| Formula | Theory | Remark | Migration barrier of the pair of substitutional Mo and a vacancy on Ru sites (along [1-100]) [eV] | Migration barrier of the pair of substitutional Mo and a vacancy on Ru sites (along [11-2-6]) [eV] |
|---|---|---|---|---|
| Mo diffusion along the (11-21)[1-100] symmetric tilt grain boundary in hcp Ru | r2SCAN meta-GGA | this method missed its lab check | 1.50 | 1.50 |